Computed values

compound, symmetry, theory, formation energy from the elements [eV atom⁻¹]
Ba₄SbTe₂Br, I4/mmm, WC, -1.68
LuNi₇O₁₂, Im3̄, r2SCAN, -1.39